{"compound": "monoclinic PtVTe4", "space_group": "P2/m", "method": "WC", "remark": "doubtful: it includes the strain energy of another functional's geometry", "ΔEf [eV per atom]": -0.24}
{"compound": "hexagonal Co12Lu2As7", "space_group": "P-6", "method": "PBE", "ΔEf [eV per atom]": -0.45}
{"compound": "CuAl2-type Sn2Fe", "system": "ferromagnetic configuration", "method": "rSCAN", "remark": "doubtful: it includes the strain energy of another functional's geometry", "ΔEf [eV per atom]": 0.16}
{"compound": "rhombohedral InAuTe2", "space_group": "R3m", "method": "PW91", "ΔEf [eV per atom]": -0.23}
{"compound": "ZrSnSe4", "space_group": "P2/m", "method": "PBEsol", "remark": "doubtful: it includes the strain energy of another functional's geometry", "ΔEf [eV per atom]": -0.84}
{"compound": "rhombohedral Cd4HgS3Se2", "space_group": "R3m", "method": "LDA", "remark": "doubtful: it includes the strain energy of another functional's geometry", "ΔEf [eV per atom]": -0.52}
{"compound": "trigonal Al4Ga2NAs5", "space_group": "P3m1", "method": "PET-MAD-S 1.6 (machine-learned potential)", "ΔEf [eV per atom]": -0.44}
{"compound": "tetragonal Zr2BiLiO6", "space_group": "P4/mmm", "method": "SevenNet-l3i5 (machine-learned potential)", "ΔEf [eV per atom]": -2.38}